{"compound": "film of β-DyH2 (111) on trigonal Ge2Sb2Te5 (0001)", "method": "r²SCAN+rVV10 with HSE06 band edges", "remark": "this method failed a lab check: a barrier's change between two metals on one substrate; 4f levels left out", "electron barrier [eV]": -0.14, "hole barrier [eV]": 0.47}
{"compound": "Zr5Si3 on Si(001), with segregated Pt", "method": "r²SCAN with HSE06 band edges", "remark": "this method failed its lab check", "electron barrier [eV]": 0.42, "hole barrier [eV]": 0.70}